Simulation summary

According to rev-vdW-DF2//r2SCAN+rVV10, the reaction Si-H* + Ti(NMe2)4 → Si-Ti(NMe2)3* + HNMe2 (ligand exchange on a hydrogen-ended surface) on Si(100)-(2×1) with H-Si-Si-H surface dimers (slab model with a 1.18 nm² lateral cell) (remark: not checked against measurements; a lower path may exist) has a forward reaction barrier from the adsorbed state of 0.58 eV, a saddle-point energy relative to the separated reactants of -0.02 eV, a reverse activation barrier measured from the adsorbed final state of 0.23 eV and a maximum uphill energy along the full pathway through desorption, from any state to any later one of 0.58 eV.
According to optB88-vdW//r2SCAN+rVV10, the reaction C6H11O* + H* → C6H12O at a full inhibitor layer of 3-hexyne (bound by hexyne + H* → C6H11*; 2.8 per nm²) on Cu2O(100) with 5.6 bridging OH per nm² (a model of copper's native oxide) (1.43 nm² cell) (remark: r2SCAN+rVV10 missed its lab check on layers' densities and losses) has an activation barrier of 1.44 eV, a reaction energy to the adsorbed products of 1.42 eV, a ΔE_rxn (separated products) of 2.96 eV and a byproduct desorption energy, E_des of 1.55 eV.
According to r2SCAN+rVV10, the reaction SiCl2(g) → SiCl2* (addition to dangling bonds; the Si atom bridges the two sites) at two neighbouring top atoms (bare C and bare C) on otherwise H-terminated 4H-SiC(000-1) (slab model with a 0.98 nm² lateral cell) (remark: this method missed its lab check on barriers; a spin crossing wasn't calculated; no saddle was found) has an activation energy relative to the initial point of the path of 0.00 eV.
At the rev-vdW-DF2//r2SCAN+rVV10 level, the reaction Ge-H* + WF6 → Ge-WF5* + HF (ligand exchange on a hydrogen-ended surface) on Ge(100)-(2×1), with one H on each dimer atom (1.28 nm² cell) (remark: not checked against measurements) shows a forward reaction barrier from the adsorbed state of 1.58 eV, a saddle-point energy relative to the separated reactants of 1.28 eV, a reverse activation barrier measured from the adsorbed final state of 0.60 eV and a maximum uphill energy along the full pathway through desorption, from any state to any later one of 1.58 eV.
According to r2SCAN+rVV10, the reaction O-AlMe2* + NH3 → O-AlMe(NH2)* + CH4 (co-reactant's ligand exchange; following O-H* + AlMe3 → O-AlMe2* + CH4; the grafted Al is bonded to one O and one OH of the surface) on α-cristobalite SiO2(101) terminated by 4.9 non-geminal single silanol groups per nm² (slab model with a 1.63 nm² lateral cell) (remark: this method missed its lab check on barriers) has a forward reaction barrier from the adsorbed state of 0.84 eV, a saddle-point energy relative to the separated reactants of -0.16 eV and a reverse activation barrier measured from the adsorbed final state of 0.45 eV.
At the HSE06-D3(BJ)//r2SCAN+rVV10 level, the reaction Si2H6(g) → Si2H5* + H* (dissociative adsorption) at the two atoms of one dimer (bare Si and bare Si) on clean Si(001)-2x1, one As in the nearest non-bonded like site of the top layer (slab model with a 2.36 nm² lateral cell) (remark: r2SCAN+rVV10 missed its lab check on barriers) shows a forward reaction barrier from the adsorbed state of 0.20 eV, a saddle-point energy relative to the separated reactants of -0.58 eV, a ΔE‡_rev of 2.20 eV and an overall energy barrier (largest rise from any state to a later one) of 0.20 eV.
At the HSE06-D3(BJ)//r2SCAN+rVV10 level, the reaction Si2H6(g) → Si2H5* + H* (dissociative adsorption) at two neighbouring rebonded atoms at a step's foot (bare Ge and bare Ge) on otherwise H-covered Si(001)-2×1 with rebonded SB steps (4.73 nm² cell) (remark: r2SCAN+rVV10 missed its lab check on barriers) shows a forward reaction barrier from the adsorbed state of 0.09 eV, a saddle-point energy relative to the separated reactants of -0.55 eV, a ΔE‡_rev of 1.75 eV and an overall energy barrier (largest rise from any state to a later one) of 0.09 eV.
At the rev-vdW-DF2//r2SCAN+rVV10 level, the reaction HexSH → C6H13S* + H* (by S-H scission; HexSH = hexanethiol) on a-HfO2 with a surface OH coverage of 6.7 per nm² (1.19 nm² of surface per supercell) (remark: r2SCAN+rVV10 missed its lab check on barriers; one patch of a glass that a learned potential made; other bonds change too) shows a transition-state energy relative to the adsorbed state of 0.40 eV and an ETS − E(separated reactants) of -0.68 eV.
At the r2SCAN on r2SCAN+rVV10 geometries level, the reaction Si-Si + H2O → Si-OH + H-Si of one molecule with one Si-Si bond in non-crystalline SiC hydrogenated to 42 at.% H (cell formula Si40C44H60) (at the bond with the most stable TS found) (remark: barely checked against measurements; the glass is a bond-switching model; probably about 0.2 eV too low, to judge by coupled cluster on molecules) shows an activation energy Ea from the lowest-energy pre-reaction state at the bond of 1.71 eV.
According to HSE06-D3(BJ)//r2SCAN+rVV10, the reaction N-H* + Zr(NMe2)4 → N-Zr(NMe2)3* + HNMe2 (Zr(NMe2)4 = tetrakis(dimethylamido)zirconium) on amorphous Si3N4 with 4.3 NH2 and 4.3 NH per nm² (1.16 nm² cell) (remark: r2SCAN+rVV10 missed its lab check on barriers; crowded by its periodic images; its edge-sharing tetrahedra may be unusually reactive; one patch of a glass that a learned potential made; the slab has a lower form) has a transition-state energy relative to the adsorbed state of 0.36 eV and an ETS − E(separated reactants) of -0.95 eV.
According to r2SCAN+rVV10, the reaction Ga(CH3)3(g) + H* → Ga(CH3)2* + CH4(g) (exchange with a surface group; the molecule's C atom bonds to the surface group's H atom, and the rest of the molecule stays on the surface) at a surface N atom on H-covered GaN(000-1) surface (θ(H) = 3/4, in-plane cell area 1.05 nm²) (remark: not checked against measurements) has a forward reaction barrier from the adsorbed state of 1.46 eV, a saddle-point energy relative to the separated reactants of -0.32 eV and a reverse activation barrier measured from the adsorbed final state of 0.86 eV.
According to rev-vdW-DF2//r2SCAN+rVV10, the reaction Ru(EtCp)2 → Ru(EtCp)* + EtCp* (Ru(EtCp)2 = bis(ethylcyclopentadienyl)ruthenium) on clean amorphous Al2O3 (1.11 nm² of surface per supercell) (remark: r2SCAN+rVV10 missed its lab check on barriers; includes a rearrangement of the surface; one patch of a glass that a learned potential made; the saddle covers only part of the step) has a transition-state energy relative to the adsorbed state of 2.25 eV.
At the rev-vdW-DF2//r2SCAN+rVV10 level, the reaction HfCl4 → HfCl3* + Cl* (dissociative adsorption) on InP(110) surface, no adsorbates or surface termination groups (slab model with a 1.47 nm² lateral cell) (remark: r2SCAN+rVV10 missed its lab check on barriers) shows a forward reaction barrier from the adsorbed state of 0.48 eV, a saddle-point energy relative to the separated reactants of -0.72 eV and a ΔE‡_rev of 0.09 eV.
At the rev-vdW-DF2//r2SCAN+rVV10 level, the reaction aniline → NHPh* + H* (dissociative adsorption) on bare W(110) facet (slab model with a 1.13 nm² lateral cell) (remark: r2SCAN+rVV10 missed its lab check on barriers) shows a forward reaction barrier from the adsorbed state of 0.89 eV, a saddle-point energy relative to the separated reactants of -2.31 eV and a ΔE‡_rev of 1.00 eV.
At the RPBE//r2SCAN+rVV10 level, the reaction Mo(PhEt)2 → Mo(PhEt)* + PhEt* (Mo(PhEt)2 = bis(ethylbenzene)molybdenum) on bare Mo(110) (1.12 nm² cell) (remark: r2SCAN+rVV10 missed its lab check on barriers; a higher saddle may lie on the way; crowded by its periodic images; the adsorbed molecule has a nearly broken bond; the saddle may be that of another motion) shows a transition-state energy relative to the adsorbed state of 0.13 eV.
According to r2SCAN+rVV10, the reaction C4H12NSi* + H2 → C4H13NSi + H* at a full inhibitor layer of bis(dimethylamino)dimethylsilane (bound by SiMe2(NMe2)2 + H* → SiC4H12N* + C2H7N; 2.0 per nm²) on a-TiO2 with a surface OH coverage of 4.1 per nm² (1.46 nm² of surface per supercell) (remark: this method missed its lab check on layers' densities and losses; one patch of a glass that a learned potential made; the saddle covers only part of the step) has a transition-state energy relative to the adsorbed state of 2.09 eV and an ETS − E(separated reactants) of 2.02 eV.